DFT results

At the rev-vdW-DF2 level, an ordered monolayer of the phosphonic acid C8H19O3P (R-PO(OH)2 → RPO3* + H2, R = octyl) on bare Mo(110) (4.09 molecules per nm², 2 per cell) (remark: this kind of calculation missed its lab check) shows a monolayer thickness (from the uncoated surface's top atom to the molecules', not counting H) of 10.6 Å.
According to rev-vdW-DF2, an ordered monolayer of the phosphonic acid C18H39O3P (R-PO(OH)2 → RPO3H* + ½ H2, R = octadecyl) on bare (100)-oriented copper surface (4.51 molecules per nm², 2 per cell) (remark: this kind of calculation missed its lab check) has a monolayer thickness (from the uncoated surface's top atom to the molecules', not counting H) of 21.1 Å.
According to rev-vdW-DF2, an ordered monolayer of the phosphonic acid C6H7O3P (R-PO(OH)2 → RPO3H* + H*, R = phenyl, H* on a surface anion) on bare m-HfO2(001) surface (3.79 molecules per nm², 2 per cell) (remark: this kind of calculation missed its lab check; includes a rearrangement of the surface) has a monolayer thickness (from the uncoated surface's top atom to the molecules', not counting H) of 5.2 Å.